DFT results

the RPA on the bulk modulus (on r2SCAN's orbitals) run on Ti7Ru6Os3Sb4 (No. 166) finished: RPA bulk modulus = 230 GPa
the RPA on the bulk modulus (on r2SCAN's orbitals) run on YAuZn4 (P-6m2) finished: RPA bulk modulus = 93 GPa
the RPA on the bulk modulus (on r2SCAN's orbitals) run on Pt3HgCd2 (Cmmm) finished: RPA bulk modulus = 170 GPa
the RPA on the bulk modulus (on r2SCAN's orbitals) run on Ti5MoC2N4 (No. 164) finished: RPA bulk modulus = 291 GPa
the RPA on the bulk modulus (on r2SCAN's orbitals) run on NbB6 (No. 166) finished: RPA bulk modulus = 257 GPa
the RPA on the bulk modulus (on r2SCAN's orbitals) run on HfZr3Re6Zn2 (P3m1) finished: RPA bulk modulus = 218 GPa
the RPA on the bulk modulus (on r2SCAN's orbitals) run on BeAl2O4 (No. 227) finished: RPA bulk modulus = 235 GPa [experimental value: BeAl2O4 (olivine, Pnma): bulk modulus = 242 GPa (single crystal, 300 K, isothermal, K' fixed at 4, natural sample, high-pressure X-ray diffraction)]
the RPA on the bulk modulus (on r2SCAN's orbitals) run on Th3Ga2P2 (R-3m) finished: RPA bulk modulus = 116 GPa
the RPA on the bulk modulus (on r2SCAN's orbitals) run on Ti3Ru4Sb2 (No. 160) finished: RPA bulk modulus = 212 GPa
the RPA on the bulk modulus (on r2SCAN's orbitals) run on Zr3Be3Si2B (No. 189) finished: RPA bulk modulus = 154 GPa
the RPA on the bulk modulus (on r2SCAN's orbitals) run on MgSi (No. 11) finished: RPA bulk modulus = 65 GPa
the RPA on the bulk modulus (on r2SCAN's orbitals) run on Y2Rh3AuHg2 (No. 6) finished: RPA bulk modulus = 138 GPa
the RPA on the bulk modulus (on r2SCAN's orbitals) run on CsRb2As (Fm-3m) finished: RPA bulk modulus = 16 GPa
the RPA on the bulk modulus (on r2SCAN's orbitals) run on alpha-Ge3N4 finished: RPA bulk modulus = 188 GPa [experimental value: bulk modulus = 178 GPa (α)]
the RPA on the bulk modulus (on r2SCAN's orbitals) run on ScVCoB6 (No. 55) finished: RPA bulk modulus = 242 GPa
the RPA on the bulk modulus (on r2SCAN's orbitals) run on RhTi4N3 (P63/mmc) finished: RPA bulk modulus = 248 GPa
the RPA on the bulk modulus (on r2SCAN's orbitals) run on RhVO4 (No. 78) finished: RPA bulk modulus = 165 GPa
the RPA on the bulk modulus (on r2SCAN's orbitals) run on TaNb3N4 (No. 187) finished: RPA bulk modulus = 340 GPa
the RPA on the bulk modulus (on r2SCAN's orbitals) run on AlB2-type VB2 (No. 191) finished: RPA bulk modulus = 275 GPa [experimental value: bulk modulus = 286 GPa]
the RPA on the bulk modulus (on r2SCAN's orbitals) run on Be2AlPN4 (No. 121) finished: RPA bulk modulus = 232 GPa
the RPA on the bulk modulus (on r2SCAN's orbitals) run on YMgRh2IrZn (No. 36) finished: RPA bulk modulus = 146 GPa
the RPA on the bulk modulus (on r2SCAN's orbitals) run on Nb4C3N (No. 166) finished: RPA bulk modulus = 307 GPa
the RPA on the bulk modulus (on r2SCAN's orbitals) run on Re4OsC (No. 187) finished: RPA bulk modulus = 388 GPa
the RPA on the bulk modulus (on r2SCAN's orbitals) run on Th3SeS2 (No. 164) finished: RPA bulk modulus = 122 GPa
the RPA on the bulk modulus (on r2SCAN's orbitals) run on Ni3CuCd4Zn4 (No. 6) finished: RPA bulk modulus = 106 GPa
the RPA on the bulk modulus (on r2SCAN's orbitals) run on ScPtZn2 (Pmmn) finished: RPA bulk modulus = 120 GPa
the RPA on the bulk modulus (on r2SCAN's orbitals) run on Re4Os5B (No. 164) finished: RPA bulk modulus = 435 GPa
the RPA on the bulk modulus (on r2SCAN's orbitals) run on ZrTa3B6 (No. 38) finished: RPA bulk modulus = 290 GPa
the RPA on the bulk modulus (on r2SCAN's orbitals) run on Pa2GeS (P4/mmm) finished: RPA bulk modulus = 136 GPa
the RPA on the bulk modulus (on r2SCAN's orbitals) run on Ti4ON4 (Cmcm) finished: RPA bulk modulus = 259 GPa
the RPA on the bulk modulus (on r2SCAN's orbitals) run on Y3Cu4 (No. 71) finished: RPA bulk modulus = 74 GPa
the RPA on the bulk modulus (on r2SCAN's orbitals) run on TaReB (No. 63) finished: RPA bulk modulus = 322 GPa